compound & system & functional & remark & result \\
\hline
amorphous In-Ga-Zn-O (In:Ga:Zn = 2:1:2) & O atom (bonded to 1 In, 1 Ga and 2 Zn; 3.75 Å from the defect) at interstitial H (charge -1; as H on metal; nearest metals Ga at 1.6 Å, Ga at 1.9 Å, Zn at 3.1 Å, In at 3.1 Å and Ga at 3.4 Å) & LAK on r2SCAN geometries & such values missed their lab check; a learned potential made the glass; usually not the lowest form at this charge; includes a lasting rearrangement of the glass & C_Q (e²qQ/h) of ¹⁷O -2.02 MHz \\
indium zinc oxide (amorphous, 5 In per 1 Zn) & O atom (bonded to 4 In; 3.26 Å from the defect) at an O vacancy (charge 0; the missing O was bonded to 3 In; nearest metals In at 1.6 Å, In at 1.9 Å, In at 2.1 Å, In at 3.6 Å and In at 3.6 Å) & HSE06 on r2SCAN geometries & such values missed their lab check; a learned potential made the glass & C_Q (e²qQ/h) of ¹⁷O 1.77 MHz \\
amorphous In2O3 & O atom (bonded to 3 In at 2.09 to 2.15 Å), defect-free, quenched sample 7 & LAK on r2SCAN geometries & such values missed their lab check; a learned potential made the glass & C_Q (e²qQ/h) of ¹⁷O 3.21 MHz \\
amorphous In-Ga-Zn-O (In:Ga:Zn = 5:1:3) & O atom (bonded to 2 In and 2 Zn at 1.99 to 2.31 Å), non-defective cell, melt-quench realization 6 & r2SCAN with semicore states & such values missed their lab check; a learned potential made the glass; the sign means little, as η is near 1 & C_Q (e²qQ/h) of ¹⁷O 2.64 MHz \\
indium gallium oxide (amorphous, 3 In per 1 Ga) & O atom (bonded to 3 In and 1 Ga at 1.98 to 2.18 Å), non-defective cell, melt-quench realization 8 & LAK on r2SCAN geometries & such values missed their lab check; a learned potential made the glass & C_Q (e²qQ/h) of ¹⁷O -1.14 MHz \\
amorphous In-Ga oxide (In:Ga = 2:1) & O atom (of a hydroxyl; neighbours In at 2.24 Å (which has 5 O), In at 2.29 Å (6 O), In at 2.37 Å (6 O); H at 0.982 Å; 0.98 Å from the defect) at interstitial H (charge -1; as a hydroxyl; nearest metals In at 2.4 Å, In at 2.5 Å, In at 2.5 Å, In at 2.9 Å and Ga at 3.2 Å) & LAK on r2SCAN geometries & such values missed their lab check; a learned potential made the glass; it may ionize in a larger cell; metals trap two of the electrons, and in HSE06 such forms are almost never as stable as charge +1; includes a lasting rearrangement of the glass; the sign means little, as η is near 1 & C_Q (e²qQ/h) of ¹⁷O -4.89 MHz; electric field gradient asymmetry parameter 0.92 \\
amorphous In-Ga-Zn-O (In:Ga:Zn = 3:1:1) & O atom (bonded to 4 In; 3.77 Å from the defect) at interstitial H (charge +1; as a hydroxyl; nearest metals Ga at 2.4 Å, Zn at 2.4 Å, Zn at 2.7 Å, In at 3.0 Å and In at 3.2 Å) & LAK on r2SCAN geometries & such values missed their lab check; a learned potential made the glass & C_Q (e²qQ/h) of ¹⁷O 1.16 MHz \\
indium zinc oxide (amorphous, 1 In per 2 Zn) & O atom (bonded to 1 In and 3 Zn; 1.57 Å from the defect) at an O vacancy (charge +2; the missing O was bonded to 2 In and 2 Zn; nearest metals Zn at 1.7 Å, In at 2.2 Å, In at 2.3 Å, Zn at 2.9 Å and Zn at 3.2 Å) & DFT (r2SCAN) & such values missed their lab check; a learned potential made the glass & C_Q (e²qQ/h) of ¹⁷O 1.77 MHz; electric field gradient asymmetry parameter 0.18 \\
amorphous In-Ga-Zn-O (In:Ga:Zn = 3:2:1) & O atom (bonded to 2 In and 1 Ga; 3.03 Å from the defect) at an O vacancy (charge +2; the missing O was bonded to 4 In; nearest metals In at 2.4 Å, In at 2.4 Å, In at 2.6 Å, In at 2.7 Å and Ga at 3.3 Å) & DFT (r2SCAN) & such values missed their lab check; a learned potential made the glass; includes a lasting rearrangement of the glass & C_Q (e²qQ/h) of ¹⁷O 5.18 MHz; electric field gradient asymmetry parameter 0.36 \\
indium zinc oxide (amorphous, 1 In per 5 Zn) & O atom (bonded to 4 Zn; 3.47 Å from the defect) at an O vacancy (charge +2; the missing O was bonded to 1 In and 3 Zn; nearest metals Zn at 1.7 Å, Zn at 1.9 Å, Zn at 2.5 Å, In at 2.7 Å and Zn at 3.3 Å) & DFT (r2SCAN) & such values missed their lab check; a learned potential made the glass; includes a lasting rearrangement of the glass & C_Q (e²qQ/h) of ¹⁷O 2.83 MHz; electric field gradient asymmetry parameter 0.66 \\
indium gallium oxide (amorphous, 1 In per 1 Ga) & O atom (bonded to 2 In and 1 Ga; 3.73 Å from the defect) at an O vacancy holding two H (charge +2; as one H on metal and a hydroxyl; the missing O was bonded to 2 In and 1 Ga; nearest metals Ga at 1.8 Å, In at 2.3 Å, In at 2.9 Å, In at 3.7 Å and Ga at 3.7 Å) & DFT (r2SCAN) & such values missed their lab check; a learned potential made the glass & C_Q (e²qQ/h) of ¹⁷O 4.81 MHz; electric field gradient asymmetry parameter 0.41 \\
amorphous Ga-Zn oxide (Ga:Zn = 2:1) & O atom (bonded to 2 Ga and 1 Zn; 3.89 Å from the defect) at interstitial H (charge -1; as H on metal; nearest metals Ga at 1.6 Å, Ga at 2.5 Å, Ga at 2.9 Å, Ga at 3.0 Å and Ga at 3.2 Å) & HSE06 on r2SCAN geometries & such values missed their lab check; a learned potential made the glass; usually not the lowest form at this charge & C_Q (e²qQ/h) of ¹⁷O 5.31 MHz \\
InGaZnO4 (amorphous) & O atom (bonded to 3 In and 1 Zn; 3.30 Å from the defect) at an O vacancy holding one H (charge -1; as H on metal; the missing O was bonded to 2 In and 1 Zn; nearest metals In at 1.8 Å, In at 1.9 Å, Zn at 2.2 Å, Ga at 2.8 Å and Ga at 3.0 Å) & HSE06 on r2SCAN geometries & such values missed their lab check; a learned potential made the glass; the structure isn't a minimum in HSE06; it may ionize in a larger cell; metals trap two of the electrons, and in HSE06 such forms are almost never as stable as charge +1 & C_Q (e²qQ/h) of ¹⁷O 2.13 MHz \\
amorphous In-Ga-Zn-O (In:Ga:Zn = 2:3:1) & O atom (bonded to 1 In and 2 Ga; 3.08 Å from the defect) at an O vacancy holding one H (charge -1; as H on metal; the missing O was bonded to 1 In, 2 Ga and 1 Zn; nearest metals Ga at 1.6 Å, Ga at 1.8 Å, Zn at 2.5 Å, In at 2.8 Å and Ga at 3.3 Å) & DFT (r2SCAN) & such values missed their lab check; a learned potential made the glass; metals trap two of the electrons, and in HSE06 such forms are almost never as stable as charge +1 & C_Q (e²qQ/h) of ¹⁷O 5.55 MHz; electric field gradient asymmetry parameter 0.79 \\
amorphous In-Ga oxide (In:Ga = 1:5) & O atom (bonded to 3 Ga; 2.65 Å from the defect) at an O vacancy (charge 0; the missing O was bonded to 3 Ga; nearest metals Ga at 1.4 Å, Ga at 1.7 Å, Ga at 2.1 Å, Ga at 3.1 Å and Ga at 3.6 Å) & DFT (r2SCAN) & such values missed their lab check; a learned potential made the glass & C_Q (e²qQ/h) of ¹⁷O 3.88 MHz; electric field gradient asymmetry parameter 0.84 \\
amorphous In-Ga-Zn oxide (In:Ga:Zn = 1:4:1) & O atom (bonded to 1 In and 2 Ga; 3.21 Å from the defect) at interstitial H (charge -1; as a hydroxyl; nearest metals Ga at 2.4 Å, Zn at 2.5 Å, Ga at 2.8 Å, In at 2.8 Å and Zn at 3.0 Å) & HSE06 on r2SCAN geometries & such values missed their lab check; a learned potential made the glass; metals trap two of the electrons, and in HSE06 such forms are almost never as stable as charge +1 & C_Q (e²qQ/h) of ¹⁷O 5.35 MHz \\
indium zinc oxide (amorphous, 1 In per 1 Zn) & O atom (bonded to 2 In and 2 Zn; 2.65 Å from the defect) at an O vacancy with one H 3.4 Å away (charge -1; as H on metal; the missing O was bonded to 3 In and 1 Zn; the metals nearest to the vacant site are Zn at 1.6 Å, In at 1.9 Å, In at 1.9 Å, In at 2.8 Å and In at 3.4 Å) & HSE06 on r2SCAN geometries & such values missed their lab check; a learned potential made the glass; it may ionize in a larger cell; metals trap two of the electrons, and in HSE06 such forms are almost never as stable as charge +1 & C_Q (e²qQ/h) of ¹⁷O 2.22 MHz \\
amorphous In-Ga-Zn-O (In:Ga:Zn = 4:1:1) & O atom (bonded to 3 In and 1 Zn at 2.05 to 2.32 Å), non-defective cell, melt-quench realization 7 & r2SCAN with semicore states & such values missed their lab check; a learned potential made the glass & C_Q (e²qQ/h) of ¹⁷O -1.57 MHz \\
amorphous In-Ga oxide (In:Ga = 1:2) & O atom (bonded to 1 In and 2 Ga; 2.75 Å from the defect) at an O vacancy holding one H (charge -1; as H on metal; the missing O was bonded to 1 In and 2 Ga; nearest metals Ga at 1.5 Å, In at 1.6 Å, Ga at 2.3 Å, Ga at 3.3 Å and In at 3.4 Å) & HSE06 on r2SCAN geometries & such values missed their lab check; a learned potential made the glass; metals trap two of the electrons, and in HSE06 such forms are almost never as stable as charge +1 & C_Q (e²qQ/h) of ¹⁷O 5.25 MHz \\
amorphous In-Ga-Zn oxide (In:Ga:Zn = 5:1:6) & O atom (bonded to 2 In and 1 Ga; to 3 In and 1 Ga without the defect; 2.59 Å from the defect) at an O vacancy (charge +2; the missing O was bonded to 2 In and 1 Ga; nearest metals Ga at 1.8 Å, In at 2.4 Å, In at 2.6 Å, Zn at 3.2 Å and In at 3.5 Å) & LAK on r2SCAN geometries & such values missed their lab check; a learned potential made the glass & C_Q (e²qQ/h) of ¹⁷O -5.21 MHz \\
amorphous Ga-Zn oxide (Ga:Zn = 1:2) & O atom (bonded to 1 Ga and 2 Zn; to 2 Ga and 2 Zn without the defect; 3.22 Å from the defect) at an O vacancy holding one H (charge -1; as H on metal; the missing O was bonded to 1 Ga and 2 Zn; nearest metals Zn at 1.3 Å, Zn at 2.0 Å, Ga at 2.7 Å, Ga at 3.2 Å and Ga at 3.4 Å) & HSE06 on r2SCAN geometries & such values missed their lab check; a learned potential made the glass; metals trap two of the electrons, and in HSE06 such forms are almost never as stable as charge +1; the sign means little, as η is near 1 & C_Q (e²qQ/h) of ¹⁷O 3.19 MHz \\
amorphous In-Ga-Zn-O (In:Ga:Zn = 1:3:2) & O atom (bonded to 1 Ga and 3 Zn; 3.06 Å from the defect) at an O vacancy holding one H (charge -1; as H on metal; the missing O was bonded to 2 Ga and 1 Zn; nearest metals Ga at 1.5 Å, Ga at 1.6 Å, Zn at 2.0 Å, Ga at 3.5 Å and Zn at 3.5 Å) & DFT (r2SCAN) & such values missed their lab check; a learned potential made the glass; metals trap two of the electrons, and in HSE06 such forms are almost never as stable as charge +1; the sign means little, as η is near 1 & C_Q (e²qQ/h) of ¹⁷O 2.84 MHz; electric field gradient asymmetry parameter 0.96 \\
amorphous In-Ga-Zn-O (In:Ga:Zn = 1:2:1) & O atom (bonded to 1 In and 2 Ga; to 3 Ga without the defect; 3.32 Å from the defect) at an O vacancy (charge 0; the missing O was bonded to 1 In and 2 Ga; nearest metals Ga at 1.4 Å, Ga at 1.5 Å, In at 3.3 Å, In at 3.4 Å and Ga at 3.5 Å) & DFT (r2SCAN) & such values missed their lab check; a learned potential made the glass; includes a lasting rearrangement of the glass & C_Q (e²qQ/h) of ¹⁷O 3.32 MHz; electric field gradient asymmetry parameter 0.53 \\
amorphous In-Ga-Zn-O (In:Ga:Zn = 2:1:3) & O atom (bonded to 1 In, 1 Ga and 3 Zn at 1.88 to 2.38 Å), non-defective cell, melt-quench realization 7 & LAK on r2SCAN geometries & such values missed their lab check; a learned potential made the glass & C_Q (e²qQ/h) of ¹⁷O -0.95 MHz \\
amorphous In-Ga-Zn oxide (In:Ga:Zn = 1:3:6) & O atom (bonded to 1 Ga and 3 Zn; 2.96 Å from the defect) at interstitial H (charge -1; as H on metal; nearest metals Zn at 1.6 Å, Zn at 1.7 Å, Zn at 2.8 Å, Zn at 2.8 Å and Ga at 2.9 Å) & DFT (r2SCAN) & such values missed their lab check; a learned potential made the glass; usually not the lowest form at this charge; includes a lasting rearrangement of the glass & C_Q (e²qQ/h) of ¹⁷O -1.77 MHz; electric field gradient asymmetry parameter 0.66 \\
amorphous In-Ga-Zn-O (In:Ga:Zn = 3:1:2) & O atom (bonded to 1 In and 3 Zn; 3.01 Å from the defect) at an O vacancy holding two H (charge +2; as one H on metal and a hydroxyl; the missing O was bonded to 1 In and 2 Zn; nearest metals Zn at 1.9 Å, Zn at 2.0 Å, In at 2.1 Å, In at 3.3 Å and Ga at 3.4 Å) & LAK on r2SCAN geometries & such values missed their lab check; a learned potential made the glass; the sign means little, as η is near 1 & C_Q (e²qQ/h) of ¹⁷O -2.69 MHz \\
indium zinc oxide (amorphous, 1 In per 3 Zn) & O atom (bonded to 1 In and 3 Zn; 3.07 Å from the defect) at an O vacancy (charge 0; the missing O was bonded to 2 In and 1 Zn; nearest metals Zn at 1.2 Å, In at 1.9 Å, In at 2.1 Å, Zn at 3.2 Å and Zn at 3.4 Å) & DFT (r2SCAN) & such values missed their lab check; a learned potential made the glass & C_Q (e²qQ/h) of ¹⁷O 2.70 MHz; electric field gradient asymmetry parameter 0.66 \\
amorphous In-Ga-Zn-O (In:Ga:Zn = 1:1:4) & O atom (bonded to 1 Ga and 3 Zn; 2.79 Å from the defect) at an O vacancy with one H 2.9 Å away (charge -1; as H on metal; the missing O was bonded to 4 Zn; the metals nearest to the vacant site are Zn at 1.1 Å, Zn at 1.6 Å, Zn at 2.2 Å, Zn at 3.2 Å and Zn at 3.3 Å) & HSE06 on r2SCAN geometries & such values missed their lab check; a learned potential made the glass; metals trap two of the electrons, and in HSE06 such forms are almost never as stable as charge +1; includes a lasting rearrangement of the glass & C_Q (e²qQ/h) of ¹⁷O -1.00 MHz \\
amorphous In-Ga-Zn-O (In:Ga:Zn = 1:1:2) & O atom (bonded to 2 In and 2 Zn; 3.96 Å from the defect) at interstitial H (charge -1; as H on metal; nearest metals Zn at 1.8 Å, Zn at 1.8 Å, Zn at 2.5 Å, Zn at 2.7 Å and In at 3.0 Å) & HSE06 on r2SCAN geometries & such values missed their lab check; a learned potential made the glass; usually not the lowest form at this charge & C_Q (e²qQ/h) of ¹⁷O -2.28 MHz \\
amorphous In-Ga-Zn-O (In:Ga:Zn = 4:2:3) & O atom (bonded to 1 In, 2 Ga and 1 Zn; 2.70 Å from the defect) at an O vacancy with one H 2.2 Å away (charge -1; as H on metal; the missing O was bonded to 1 In, 1 Ga and 2 Zn; the metals nearest to the vacant site are Zn at 1.4 Å, Ga at 1.5 Å, Zn at 2.0 Å, In at 2.4 Å and Zn at 3.4 Å) & LAK on r2SCAN geometries & such values missed their lab check; a learned potential made the glass; it may ionize in a larger cell; metals trap two of the electrons, and in HSE06 such forms are almost never as stable as charge +1 & C_Q (e²qQ/h) of ¹⁷O 3.59 MHz \\
Ga2O3 (amorphous) & O atom (bonded to 3 Ga; 3.48 Å from the defect) at an O vacancy (charge 0; the missing O was bonded to 3 Ga; nearest metals Ga at 1.4 Å, Ga at 1.5 Å, Ga at 2.8 Å, Ga at 3.2 Å and Ga at 3.3 Å) & DFT (r2SCAN) & such values missed their lab check; a learned potential made the glass & C_Q (e²qQ/h) of ¹⁷O 4.43 MHz; electric field gradient asymmetry parameter 0.37 \\
amorphous In-Ga-Zn oxide (In:Ga:Zn = 10:1:1) & O atom (bonded to 3 In; to 2 In and 1 Ga without the defect; 3.82 Å from the defect) at interstitial H (charge +1; as a hydroxyl; nearest metals In at 2.5 Å, In at 2.6 Å, In at 2.6 Å, In at 2.8 Å and In at 3.1 Å) & HSE06 on r2SCAN geometries & such values missed their lab check; a learned potential made the glass; includes a lasting rearrangement of the glass & C_Q (e²qQ/h) of ¹⁷O -5.49 MHz \\